First-principles data

Nb2O5 [Pbam] by DFT-r2SCAN -> mass density 3.668 g/cc, average nearest-neighbor distance 1.847 Å, unit-cell edge length a 5.489 Å, b-axis length 12.37 Å, length of lattice vector c 3.546 Å, shortest Nb–X distance (X any atom) 1.793 Å; vs expt.: Nb2O5 (phase not stated): density = 4.5 g/cm³
cubic PbZrO3 by DFT-PBE -> mass density 7.892 g/cc, average nearest-neighbor distance 2.262 Å, unit-cell edge length a 4.177 Å, ⟨d⟩ from the Zr site to its 6 NNs 2.089 Å; vs expt.: density = 7.9826 g/cm³ (cubic perovskite, 520 K, X-ray density from lattice constant), a = 4.16 Å (cubic perovskite, paraelectric, 523 K)
Ni3Ag3Sn2 [Pmm2] by DFT-PBEsol -> mass density 10.01 g/cc, average nearest-neighbor distance 2.657 Å, unit-cell edge length a 4.408 Å, b-axis length 5.589 Å, length of lattice vector c 4.962 Å, ⟨d⟩ from the Ag site to its 12 NNs 2.808 Å
InGaAl2Sb4 [Cm] by DFT-r2SCAN -> mass density 4.904 g/cc, average nearest-neighbor distance 2.684 Å, unit-cell edge length a 14.69 Å, b-axis length 4.429 Å, length of lattice vector c 7.669 Å, β (conventional cell) 99.99 °
AlB3P4 [Imm2] by PBE+D3(BJ) -> mass density 2.268 g/cc, average nearest-neighbor distance 1.910 Å, unit-cell edge length a 3.336 Å, b-axis length 13.46 Å, length of lattice vector c 5.977 Å, mean radius of the first coordination shell around the phosphorus site 1.911 Å
ReSSe [P63mc] by PBE+D3(BJ) -> mass density 9.245 g/cc, average nearest-neighbor distance 2.435 Å, unit-cell edge length a 3.131 Å, length of lattice vector c 12.57 Å, ⟨d⟩ from the Re site to its 6 NNs 2.470 Å
antiperovskite Sc3AlC [Pm-3m] by DFT-PBEsol -> mass density 3.229 g/cc, average nearest-neighbor distance 2.421 Å, unit-cell edge length a 4.471 Å, ⟨d⟩ from the Sc site to its 2 NNs 2.236 Å; vs expt.: a = 4.48 Å (perovskite)
GaAlNP [Pmm2] by DFT-r2SCAN -> mass density 3.889 g/cc, average nearest-neighbor distance 2.066 Å, unit-cell edge length a 3.487 Å, b-axis length 3.537 Å, length of lattice vector c 4.906 Å, ⟨d⟩ from the P site to its 6 NNs 2.670 Å